Calculated properties

Li5CuS3 in C2/c was studied in r²SCAN, where its hole effective mass along the c axis equals 0.56 m_e, its hole effective mass along the b axis equals 2.1 m_e and its effective hole mass mh along the reciprocal axis a* equals 17 m_e.
Ba2GdTaO6 in Fm-3m was studied in r²SCAN, where its cell volume per atom equals 15.5 Å³ per atom.
Within r²SCAN+rVV10 shifted to the HSE06 gap, C30H32N2O2S2Si2 in P-1 is found to have a calculated excess of the optical onset over the energy gap of 0.00 eV, an absorption threshold for vertical transitions at α = 10 μm⁻¹ of 2.45 eV and a 589 nm absorption coefficient due to k-conserving transitions of 0.00 per μm.
Within r²SCAN+U+rVV10 shifted to the HSE06 gap, TlMnBr6 in C2/m is found to have a long-wavelength refractive index of 2.58, a high-frequency dielectric constant of 6.66, a refractive index at 589 nm of 2.62, a Δn(λ → ∞) of 0.249, a birefringence Δn at 589 nm of 1.111 and an absorption threshold for vertical transitions at α = 1 μm⁻¹ of 1.27 eV.